Computed values

1. TaNi5 (Cmmm), -1.5% isotropic strain within the (001) plane: PBEsol calculated band gap 0.00 eV
2. BiSbGeO5 (Cm), [001] axis strained uniaxially by +1.6%: HSE06 calculated band gap 3.46 eV
3. NiAs-type MgSe: SOGGA11-X calculated band gap 5.16 eV; vs experimental value: MgSe (zinc blende, F-43m): band gap = 4.05 eV (300 K)
4. MgCdHgMnO4 (Cm), in the unit cell of MgCdHgZnO4: HSE06 calculated band gap 0.00 eV